hydrogenated amorphous SiCN with 39 atomic percent hydrogen (simulated as Si₃₆N₂₂C₂₈H₅₄), reaction Si-C + CH3OH → Si-OCH3 + H-C of one molecule with one Si-C bond, at one 1.92 Å bond picked for a low transition state, with the attacked Si bonded to 2 N and 2 C, and the leaving C to 1 H and 3 Si at angles of 93°, 102° and 146° to the bond | PBE0-D3(BJ) on r2SCAN+rVV10 geometries (remark: not checked against measurements; the glass is a bond-switching model) | initial-state energy (molecule next to the bond) referenced to the free gas and the bare glass: -0.57 eV